Computed values

ωB97M-V//ωB97X-D3(BJ) gives gaseous Mo(PF3) (name: (trifluorophosphine)molybdenum) (remark: a ground state's spin is unsure) a multiplicity of the electronic ground state of 5.
ωB97M-V//ωB97X-D3(BJ) predicts that gaseous Sb2 (name: diantimony) has a multiplicity of the electronic ground state of 1.
ωB97M-V//ωB97X-D3(BJ) gives gaseous Mo(CO) (name: carbonylmolybdenum) a multiplicity of the electronic ground state of 5.
ωB97M-V//ωB97X-D3(BJ) predicts that gaseous TaMeCl3⁻ (anion of: trichloro(methyl)tantalum) (remark: a ground state's spin is unsure) has a multiplicity of the electronic ground state of 3.
ωB97M-V//PBE0-D3(BJ) gives gaseous Co(acnac)3 (acnac: 4-methylamino-3-penten-2-onato) a ground-state spin multiplicity (2S+1) of 1.
ωB97M-V//ωB97X-D3(BJ) gives gaseous WHCl4 a ground-state spin multiplicity (2S+1) of 2.
ωB97M-V//ωB97X-D3(BJ) predicts that gaseous WO2(OMe)⁺ (cation of: methoxodioxotungsten) has a multiplicity of the electronic ground state of 1.
ωB97M-V//ωB97X-D3(BJ) gives gaseous SiBr⁻ (anion of: bromosilylidyne radical) a multiplicity of the electronic ground state of 3.
ωB97M-V//ωB97X-D3(BJ) predicts that gaseous AlPhCl⁺ (cation of: chloro(phenyl)aluminium) has a multiplicity of the electronic ground state of 1.
ωB97M-V//ωB97X-D3(BJ) gives gaseous V(CH3)Cl3 a ground-state spin multiplicity (2S+1) of 2.
ωB97M-V//ωB97X-D3(BJ) predicts that gaseous Mo(iPrCp)2 (name: bis(isopropylcyclopentadienyl)molybdenum) has a multiplicity of the electronic ground state of 3.
ωB97M-V//ωB97X-D3(BJ) predicts that gaseous Ir(acac)(CO)2⁺ (cation of: (acetylacetonato)dicarbonyliridium) has a multiplicity of the electronic ground state of 2.